First-principles data

At the LDA on r2SCAN+rVV10 geometries level, an unsupported 8-cation-layer (101) slab cleaved from ferroelectric o-Hf0.5Zr0.5O2 (Pca21) (polar axis c, Hf and Zr in alternate planes, with 3 × (O replaced by 2 F) on each face per 37 Å² cell) (remark: not checked against measurements; includes the effect of the field from its faces' net charge; the bare film is only metastable; it may have no barrier to the lower form; only metastable) shows a reaction energy ΔEr of the pristine film with HF, releasing H2O, per O replaced by 2 F (negative if favourable) of -2.247 eV.
At the LDA on r2SCAN+rVV10 geometries level, a free-standing (011) film of 8 cation layers cut from polar orthorhombic (Pca21) HfO2 (polar axis c, at -3% biaxial strain, with 1 × (OH⁻ added on the positive face and H⁺ added on the negative face) per 35 Å² cell) (remark: not checked against measurements; the bare film is only metastable; it may have no barrier to the lower form; only metastable) shows a H2O uptake energy of the bare film, normalised to the number of charge pairs placed on its faces (negative if favourable) of -4.972 eV.
According to r2SCAN on r2SCAN+rVV10 geometries, a nonpolar o-phase (Pbcn) ZrO2 (111) film with 5 layers of metal ions and vacuum on both sides (indexed on a 5.0 × 5.6 × 5.2 Å cell, with 2 × (O replaced by 2 F) on each face per 48 Å² cell) (remark: not checked against measurements; the Pbcn crystal isn't quite a minimum; the bare film is only metastable) has a reaction energy ΔEr of the pristine film with HF, releasing H2O, per O replaced by 2 F (negative if favourable) of -2.485 eV.